Calculated properties

Within r2SCAN+rVV10, FrCdAuS₂ (francium cadmium gold sulfide) in Cmme is found to have an average QTAIM atomic volume of Fr of 40.2 Å^3, an average QTAIM atomic volume of Cd of 18.4 Å^3, an average QTAIM atomic volume of Au of 26.3 Å^3 and an average QTAIM atomic volume of S of 28.3 Å^3.

Within HSE06, Cs₂KRhF₆ (cesium potassium rhodium fluoride) in Fm-3m is found to have a calculated min. direct gap of 4.64 eV, a calculated band gap in the presence of spin-orbit coupling of 4.53 eV and a calculated smallest direct gap including spin–orbit coupling (SOC) of 4.53 eV.

SrAg₂Te₂ (strontium silver telluride) in P-3m1 was studied in HSE06, where its calculated E_gap equals 1.77 eV.

Within HSE06, Na2CaIrCl8 in P2/m is found to have a calculated E_gap of 1.30 eV.

Within r2SCAN+U, TlBe2MoF8 in R-3 is found to have a magnitude of the spin contribution to the molybdenum magnetic moment in the presence of SOC of 1.78 μB and a total spin mag. moment incl. SO coupling of 3.00 μB per formula unit.

Within HSE06, NiZnGeO₄ in Cmcm is found to have a calculated E_gap of 3.56 eV.

Ca₃Co₄O₉ (calcium cobalt oxide) in P1 was studied in r2SCAN+U shifted to the HSE06 gap, where its photon energy hν at the 1 per micron onset of direct absorption equals 2.98 eV, its calculated energy difference ΔE (absorption onset minus band gap) equals 0.06 eV, its photon energy hν at the 10 per micron onset of direct absorption equals 3.55 eV, its direct absorption coefficient at 589 nm equals 0.00 per μm and its maximum theoretical PV efficiency for a 0.5-micrometer-thick absorber (direct absorption only) equals 4.8 %.

CaPd₂Pt₃ intermetallic in P6/mmm was studied in r2SCAN, where its orbital-resolved DOS at E_F for Ca 3d (eV⁻¹ per Ca atom) equals 0.081, its orbital-resolved DOS at E_F for Pd 4d (eV⁻¹ per Pd atom) equals 0.51 and its orbital-resolved DOS at E_F for Pt 5d (eV⁻¹ per Pt atom) equals 0.65.

Pd2Al3 in I4/mmm was studied in r2SCAN, where its modulus of rigidity equals 46.5 GPa, its tensile modulus equals 126 GPa, its Poisson's ratio ν equals 0.36, its ρ equals 6.71 g/cc, its B equals 150 GPa and its universal anisotropy index A^U equals 5.0. In experiments on Pd2Al3 (P-3m1), the density is 6.132 g/cm³ (X-ray).

BiZnF₅ (bismuth zinc fluoride) in P2₁/c was studied in r2SCAN, where its absolute value of eQV_zz/h at the zinc nucleus equals 13.1 MHz and its position of the highest-frequency peak in the zinc NQR spectrum equals 3.77 MHz.

Within r2SCAN, La₂Ga₆Al intermetallic in P-3m1 is found to have an orbital-resolved DOS at E_F for La 5d (eV⁻¹ per La atom) of 0.34, an orbital-resolved DOS at E_F for La 4f (eV⁻¹ per La atom) of 0.087, an orbital-resolved DOS at E_F for Ga 4s (eV⁻¹ per Ga atom) of 0.047, an orbital-resolved DOS at E_F for Ga 4p (eV⁻¹ per Ga atom) of 0.18 and an orbital-resolved DOS at E_F for Al 3p (eV⁻¹ per Al atom) of 0.097.

Within r2SCAN, Nb₆GeSb in Pm-3 is found to have an enthalpy of formation of -0.33 eV/atom.

HgBiO₂Br in P2₁/m was studied in r2SCAN+rVV10, where its average QTAIM charge of Bi equals 1.85 e, its average QTAIM charge of Hg equals 0.98 e, its average QTAIM charge of O equals -1.15 e and its average QTAIM charge of Br equals -0.53 e.

Within r2SCAN, La₂IrPd₃Si₄ (lanthanum iridium palladium silicide) in P-4m2 is found to have a bandwidth of hyperbolic dispersion of 0.00 eV and an absorptive part ε_2 of the interband dielectric function averaged from 800 to 2500 nm of 33.

Ag₄Au₅Ga intermetallic in P-1 was studied in r2SCAN, where its average QTAIM atomic volume of Ag equals 15.7 Å^3, its average QTAIM atomic volume of Au equals 19.2 Å^3 and its average QTAIM atomic volume of Ga equals 13.6 Å^3.

VCrB₂ (vanadium chromium boride) in Amm2 was studied in r2SCAN, where its electric field gradient (EFG) V_zz at vanadium nuclei equals -0.13 ×10²¹ V/m², its EFG asymmetry parameter η at the V site equals 0.56, its absolute value of eQV_zz/h at the vanadium nucleus equals 0.169 MHz, its position of the highest-frequency peak in the vanadium NQR spectrum equals 0.035 MHz, its electric field gradient (EFG) V_zz at chromium nuclei equals -1.96 ×10²¹ V/m² and its EFG asymmetry parameter η at the Cr site equals 0.09.

Within r2SCAN+rVV10, CuS₂F in C222₁ is found to have an absolute value of eQV_zz/h at the sulfur nucleus of 19.4 MHz, a position of the highest-frequency peak in the sulfur NQR spectrum of 10.0 MHz, an electric field gradient (EFG) V_zz at fluorine nuclei of 12.1 ×10²¹ V/m² and an EFG asymmetry parameter η at the F site of 0.20.

CuAuS in Cmcm was studied in r2SCAN, where its calculated E_gap equals 0.89 eV.

(C₆H₄O₂)(C₆I₂F₄) in P-1 was studied in r2SCAN+rVV10, where its stiffness coefficient c11 equals 21.3 GPa, its stiffness coefficient c12 equals 8.9 GPa, its stiffness coefficient c13 equals 12.6 GPa, its stiffness coefficient c22 equals 15.1 GPa, its stiffness coefficient c23 equals 10.2 GPa and its stiffness coefficient c33 equals 20.6 GPa.

Within r2SCAN+rVV10, KHfCl14 in P1 is found to have an average QTAIM atomic volume of K of 20.9 Å^3, an average QTAIM atomic volume of Hf of 11.7 Å^3 and an average QTAIM atomic volume of Cl of 29.7 Å^3.

Within r2SCAN+rVV10, Cs2KPb2Cl7 in I4/mmm is found to have an in-plane electron effective mass m*_ab of 0.30 m₀ and an electron effective mass along c of 6.3 m₀.

GdTiO3 in Pnma was studied in r2SCAN+U, where its average QTAIM charge of Gd equals 2.13 e, its average QTAIM charge of Ti equals 2.04 e and its average QTAIM charge of O equals -1.39 e.

Rb₃KCu₂F₉ (rubidium potassium copper fluoride) in P-3m1 was studied in r2SCAN, where its F 2p electron count per atom (filled states) equals 5.7 and its occupied F 2p band centre relative to the VBM equals -3.27 eV.

BaAgAuGa₂ intermetallic in Imm2 was studied in r2SCAN, where its ħω_p equals 4.35 eV, its RMS Fermi velocity equals 7.04 ×10⁵ m/s, its ρ_0λ product equals 19.8 ×10⁻¹⁶ Ω m², its minimum plasma energy ħω_p equals 4.14 eV, its Drude plasma energy (maximum over directions) equals 4.68 eV and its product of resistivity and electron mean free path along the most favourable axis equals 16.7 ×10⁻¹⁶ Ω m².

La10Ga3Ge3 in P-62m was studied in r2SCAN, where its saturation magnetization equals 0.017 T and its spin polarisation at the Fermi level equals 4 %.

Within r2SCAN+rVV10, Na₂HgSnTe₄ (sodium mercury tin telluride) in C2 is found to have an atomic volume of 37.3 Å³/atom.

Within r2SCAN+rVV10, Cs₂Pd₂NpTe₄ (cesium palladium neptunium telluride) in C2/m is found to have an average QTAIM charge of Cs of 0.74 e, an average QTAIM charge of Pd of -0.19 e, an average QTAIM charge of Np of 1.63 e and an average QTAIM charge of Te of -0.68 e.

Au₅Ga₂Ge₂ (gold gallium germanide) in C2/m was studied in r2SCAN, where its CIE L* equals 88, its CIE 1976 a* coordinate equals -1, its b* (CIELAB color) equals 4 and its C* (CIELAB color) equals 4.

Within HSE06, C₆H₅AgN₂S in P2₁2₁2₁ is found to have a calculated min. direct gap of 3.67 eV and a calculated band gap in the presence of spin-orbit coupling of 3.46 eV.

Cs₃AcBi₂Se₆ (cesium actinium bismuth selenide) in C2/m was studied in r2SCAN+rVV10 shifted to the HSE06 gap, where its refractive index in the long-wavelength limit equals 2.64, its optical permittivity ε_opt equals 6.97, its 589 nm refractive index equals 2.95, its static electronic birefringence equals 0.159, its birefringence at a wavelength of 589 nm equals 0.253 and its photon energy hν at the 1 per micron onset of direct absorption equals 2.96 eV.

Within r2SCAN+rVV10, C12H10N2O4SZn in C2/c is found to have an average QTAIM charge of N of -1.36 e, an average QTAIM charge of H of 0.11 e, an average QTAIM charge of Zn of 1.33 e, an average QTAIM charge of C of 0.16 e, an average QTAIM charge of O of -1.41 e and an average QTAIM charge of S of 4.05 e.

Within r2SCAN, K3Nb(O2)4 in I-42m is found to have a hole effective mass in the ab plane of 4.1 m₀ and a hole effective mass along the c axis of 14 m₀.